- KCr5S8 (space group C2/m), K_i (q = 0) defect, simulation box of 28 atoms: r2SCAN+rVV10 (remark: not the ground state) total spin moment ms of the cell 31 Bohr magnetons, largest on-site spin moment 2.992 Bohr magnetons
- Yb6O6Se2S (space group P-31m): GGA-PBEsol me* 0.49 m₀
- Co6CuAg (space group Pmm2): PBEsol+DMFT maximum long-time d-shell magnetic moment in the paramagnetic phase 1.375 Bohr magnetons, max. instantaneous d moment 1.781 Bohr magnetons, quasiparticle mass enhancement 3.501
- BaMgS2 (space group Pmmn), (010) face, 12.5 Å thick film: HSE electron affinity (EA) 2.18 eV
- HfCoAl2, (001) thin film, approximately 13 Å thick, indexed in the ordered unit cell, with Ga on the outermost Al sites: r²SCAN calculated energy gap 0.00 eV
- ordered In0.8Ga0.2As (space group I-4), (100) face, 9.5 Å thick film: HSE ionization potential (IP) 4.90 eV
- CaMg5Sc4 (space group P4/mmm), Va_Sc (q = 0) defect (next to 8 Mg and 6 Sc), 40 atoms per supercell, pure elements as reference: BEEF-vdW (remark: doubtful: it includes the strain energy of another functional's geometry) E_form 1.49 eV
- Rb3NiO2, (100) thin film, t ≈ 9 Å, outermost Rb atoms replaced with K: r²SCAN largest on-site spin moment 0.938 Bohr magnetons
- Sc4InGa2N7 (space group I4mm): r²SCAN formation enthalpy -1.26 eV/atom
- Ti5Ru6Zn (space group C2/m), Hf_Ti defect (site 2 of 3), 1 of 10 replaced: GGA-PBEsol a-axis lattice constant 7.494 angstrom, b lattice parameter 12.86 angstrom, c lattice constant 4.305 angstrom, average distance from the impurity site to the 14 nearest atoms 2.847 angstrom, relative change in mean atomic volume 1.508 %
- RuCo3Cu2 (space group Amm2), Va_Co (q = 0) defect (next to 4 Co, 4 Cu and 4 Ru), simulation box of 36 atoms: r²SCAN DOS within ~0.4 eV of EF 0.821 states/eV per atom, DOS spin polarization near EF -41.51 %, total spin moment ms of the cell 35.83 Bohr magnetons, largest on-site spin moment 2.010 Bohr magnetons
- Hf3Cu6Ga5 (space group C2/m), Va_Hf (q = 0) defect (17-fold site), simulation box of 28 atoms: r²SCAN DOS within ~0.4 eV of EF 0.419 states/eV per atom
- YRuGa (space group P-6m2): r²SCAN a-axis lattice constant 4.330 angstrom, c lattice constant 3.601 angstrom
- HfZr2NbTe8 (space group P-1), Te_Zr (q = 0) defect, simulation box of 24 atoms: MS-PBEl DOS within ~0.4 eV of EF 0.396 states/eV per atom
- PdPtNi4B2 (space group Amm2): r2SCAN+rVV10 formation enthalpy -0.23 eV/atom
- MgAg2GeSe4 (space group I-4), (100) face, 14.8 Å thick film: GGA-PBEsol mean NN distance 2.440 angstrom, slab thickness between the outermost nuclei 14.82 angstrom, shortest interatomic distance 2.287 angstrom